Calculated properties

| formula | case | theory | remark | result |
|---|---|---|---|---|
| nickel at the coincidence-lattice interface of iridium (111) with the aluminum-terminated (0001) face of α-phase Al<sub>2</sub>O<sub>3</sub> | most stable interstitial site, one solute atom per 0.77 nm², matched at 3:1 surface cells, rotated by 30°, Al2O3 strained by -1.1% and -1.1% | DFT-r2SCAN | not checked against measurements; an idealized interface, with no sites tried inside the Al2O3; the cell's two interfaces act on each other across the thin layer | segregation energy from a substitutional site in bulk Ir (negative if bound) 0.47 eV |
| shorted FeCAP made of (001)-oriented Pca21 Hf<sub>0.5</sub>Zr<sub>0.5</sub>O<sub>2</sub> and (111)-oriented, titanium-terminated TiN electrodes | 8 cation planes thick, ordered alloy, rock-salt TiN strained to fit the film, abrupt single-domain model, polarization counted from cubic fluorite, with Mo in place of the metal of the electrode's first plane at its top interface, polarized toward the top interface, planes counted from the interface that the polarization points away from | r²SCAN+rVV10 | not checked against measurements | mean cation Bader charge in cation plane 1 2.24 e; mean cation Bader charge in cation plane 2 2.66 e; mean cation Bader charge in cation plane 3 2.67 e; mean cation Bader charge in cation plane 4 2.67 e; mean cation Bader charge in cation plane 5 2.67 e; mean cation Bader charge in cation plane 6 2.67 e |